Calculated properties

## tetragonal ScYN2 (110) surface (P4/mmm, No. 123), 11.7 Å thick film
vdW-DF-C09 results
vacuum work function: 3.08 eV

## PdCrSb2, (10-10) film, about 7 Å thick
GGA-PBEsol results
vacuum work function: 4.73 eV

## rhombohedral ScNbPS2 (R3m, No. 160), 2D form, 2-layer
PBE+D3(BJ) results
remark: doubtful
vacuum work function: 6.31 eV

## tetragonal InPbTe2 (110) surface (P4/mmm, No. 123), 9.5 Å thick film
GGA-PBEsol results
vacuum work function: 4.38 eV